First-principles data

HSE run on zinc oxide (ZnO), sulfur-copper pair (S(O)–Cu(Zn)), charge +2, spin 1/2, about C1 symmetry, nucleus: O with 4 Zn at 1.94 to 1.99 Å, 5.43 Å from the atom with the most spin finished: smallest-magnitude principal value of the ¹⁷O hyperfine tensor = -3.81 MHz, ¹⁷O principal hyperfine coupling constant (middle by magnitude) = -3.83 MHz, ¹⁷O A-tensor eigenvalue of largest magnitude = -9.32 MHz, core-polarisation term of the isotropic ¹⁷O HFCC = 1.45 MHz
HSE run on alpha-alumina [R-3c, rhombohedral], aluminum-site rhodium (Rh(Al)), charge +2, spin 1, about C1 symmetry, nucleus: O with 4 Al at 1.85 to 2.02 Å, 3.48 Å from the atom with the most spin, mean of 2 alike finished: smallest-magnitude principal value of the ¹⁷O hyperfine tensor = 0.11 MHz, ¹⁷O principal hyperfine coupling constant (middle by magnitude) = 0.15 MHz, ¹⁷O A-tensor eigenvalue of largest magnitude = -5.84 MHz, core-polarisation term of the isotropic ¹⁷O HFCC = 1.46 MHz
HSE run on argutite (germanium dioxide), germanium-site arsenic (As(Ge)), charge 0, spin 1/2, about D2h symmetry, nucleus: O with 3 Ge at 1.87 to 1.91 Å, 4.42 Å from the atom with the most spin, mean of 8 alike (remark: this charge is never the stable one) finished: smallest-magnitude principal value of the ¹⁷O hyperfine tensor = -6.70 MHz, ¹⁷O principal hyperfine coupling constant (middle by magnitude) = -6.75 MHz, ¹⁷O A-tensor eigenvalue of largest magnitude = -9.26 MHz, core-polarisation term of the isotropic ¹⁷O HFCC = 0.47 MHz
HSE run on zircon-type ZrSiO4, silicon-site phosphorus (P(Si)), charge 0, spin 1/2, about Cs symmetry, nucleus: O with 1 Si at 1.61 Å and 2 Zr at 2.19 Å, 2.19 Å from the atom with the most spin (remark: this charge is never the stable one) finished: smallest-magnitude principal value of the ¹⁷O hyperfine tensor = 3.01 MHz, ¹⁷O principal hyperfine coupling constant (middle by magnitude) = 8.15 MHz, ¹⁷O A-tensor eigenvalue of largest magnitude = 8.59 MHz, core-polarisation term of the isotropic ¹⁷O HFCC = 0.53 MHz
HSE run on monoclinic zirconia [P21/c, monoclinic], zirconium-site osmium (Os(Zr)), charge -3, spin 1/2, about C1 symmetry, nucleus: O with 1 Os at 2.01 Å and 3 Zr at 2.09 to 2.24 Å, 2.01 Å from the atom with the most spin (remark: this charge is never the stable one) finished: smallest-magnitude principal value of the ¹⁷O hyperfine tensor = 6.10 MHz, ¹⁷O principal hyperfine coupling constant (middle by magnitude) = 8.77 MHz, ¹⁷O A-tensor eigenvalue of largest magnitude = -15.0 MHz, core-polarisation term of the isotropic ¹⁷O HFCC = 4.99 MHz
HSE run on monoclinic hafnium oxide, copper-barium pair (Cu(i)–Ba(Hf)), charge 0, spin 1/2, about C1 symmetry, nucleus: O with 1 Cu at 1.90 Å, 2 Hf at 2.02 to 2.13 Å and 1 Ba at 2.46 Å, 1.9 Å from the atom with the most spin finished: smallest-magnitude principal value of the ¹⁷O hyperfine tensor = -25.0 MHz, ¹⁷O principal hyperfine coupling constant (middle by magnitude) = -25.1 MHz, ¹⁷O A-tensor eigenvalue of largest magnitude = -71.1 MHz, core-polarisation term of the isotropic ¹⁷O HFCC = 12.1 MHz
HSE run on A-type lanthanum oxide, oxygen-yttrium pair (O(i)–Y(La)), charge -1, spin 1/2, about Cs symmetry, nucleus: O with 1 O at 2.09 Å, 1 Y at 2.17 Å and 2 La at 2.39 Å, part of the defect and with the most spin (remark: this charge is never the stable one) finished: smallest-magnitude principal value of the ¹⁷O hyperfine tensor = -6.24 MHz, ¹⁷O principal hyperfine coupling constant (middle by magnitude) = -6.78 MHz, ¹⁷O A-tensor eigenvalue of largest magnitude = -263 MHz, core-polarisation term of the isotropic ¹⁷O HFCC = 73.7 MHz
HSE run on beta-Ga2O3 [C2/m], S on O's site, charge +1, spin 1/2, on the O site with 3 Ga at a mean 1.91 Å, about C1 symmetry, nucleus: O with 3 Ga at 1.85 to 1.92 Å, 3.24 Å from the atom with the most spin (remark: this charge is never the stable one) finished: smallest-magnitude principal value of the ¹⁷O hyperfine tensor = -5.89 MHz, ¹⁷O principal hyperfine coupling constant (middle by magnitude) = -6.15 MHz, ¹⁷O A-tensor eigenvalue of largest magnitude = -20.4 MHz, core-polarisation term of the isotropic ¹⁷O HFCC = 3.71 MHz
HSE run on Si2N2O [Cmc21], C on N's site next to N on O's site, charge +1, spin 1/2, about C1 symmetry, nucleus: O with 2 Si at 1.61 to 1.62 Å, 4.95 Å from the atom with the most spin finished: smallest-magnitude principal value of the ¹⁷O hyperfine tensor = -0.85 MHz, ¹⁷O principal hyperfine coupling constant (middle by magnitude) = -1.01 MHz, ¹⁷O A-tensor eigenvalue of largest magnitude = -1.52 MHz, core-polarisation term of the isotropic ¹⁷O HFCC = 0.09 MHz
HSE run on HfZrO4 [Pc], N on O's site next to Sc on Hf's site, polar orthorhombic phase, Hf and Zr in alternate (001) planes, charge +1, spin 1/2, on the O site with 2 Hf and 1 Zr at a mean 2.11 Å, about C1 symmetry, nucleus: O with 1 N at 1.39 Å, 1 Hf at 2.20 Å, 1 Sc at 2.27 Å and 1 Zr at 2.44 Å, 1.39 Å from the atom with the most spin finished: smallest-magnitude principal value of the ¹⁷O hyperfine tensor = 9.34 MHz, ¹⁷O principal hyperfine coupling constant (middle by magnitude) = 13.0 MHz, ¹⁷O A-tensor eigenvalue of largest magnitude = -58.9 MHz, core-polarisation term of the isotropic ¹⁷O HFCC = 17.4 MHz
HSE run on magnesium oxide (MgO), scandium-boron pair (Sc(Mg)–B(Mg)), charge -1, spin 1/2, about Cs symmetry, nucleus: O with 1 B at 1.37 Å and 5 Mg at 2.05 to 2.41 Å, 1.37 Å from the atom with the most spin finished: smallest-magnitude principal value of the ¹⁷O hyperfine tensor = 3.68 MHz, ¹⁷O principal hyperfine coupling constant (middle by magnitude) = 6.12 MHz, ¹⁷O A-tensor eigenvalue of largest magnitude = -34.5 MHz, core-polarisation term of the isotropic ¹⁷O HFCC = 9.39 MHz
HSE run on HfSiO4 [I41/amd], P on Si's site next to Ti on Hf's site, charge -1, spin 1, about Cs symmetry, nucleus: O with 1 Si at 1.60 Å, 1 Hf at 2.12 Å and 1 Ti at 2.13 Å, 2.13 Å from the atom with the most spin finished: smallest-magnitude principal value of the ¹⁷O hyperfine tensor = 5.11 MHz, ¹⁷O principal hyperfine coupling constant (middle by magnitude) = 5.57 MHz, ¹⁷O A-tensor eigenvalue of largest magnitude = 5.66 MHz, core-polarisation term of the isotropic ¹⁷O HFCC = 0.15 MHz
HSE run on bixbyite In2O3 [Ia-3], Ga on In's site next to Mo on In's site, charge +2, spin 1/2, on the In site with 6 O at a mean 2.19 Å and the In site with 6 O at a mean 2.19 Å, about C1 symmetry, nucleus: O with 1 Mo at 1.94 Å and 3 In at 2.25 to 2.36 Å, 1.94 Å from the atom with the most spin finished: smallest-magnitude principal value of the ¹⁷O hyperfine tensor = 3.75 MHz, ¹⁷O principal hyperfine coupling constant (middle by magnitude) = 5.82 MHz, ¹⁷O A-tensor eigenvalue of largest magnitude = -17.9 MHz, core-polarisation term of the isotropic ¹⁷O HFCC = 3.75 MHz
HSE run on rutile titanium dioxide [P42/mnm, tetragonal], titanium-site ruthenium (Ru(Ti)), charge +2, spin 1, about C2 symmetry, nucleus: O with 2 Ti at 1.93 Å and 1 Ru at 2.07 Å, 2.07 Å from the atom with the most spin finished: smallest-magnitude principal value of the ¹⁷O hyperfine tensor = 1.31 MHz, ¹⁷O principal hyperfine coupling constant (middle by magnitude) = 2.25 MHz, ¹⁷O A-tensor eigenvalue of largest magnitude = -2.46 MHz, core-polarisation term of the isotropic ¹⁷O HFCC = 0.86 MHz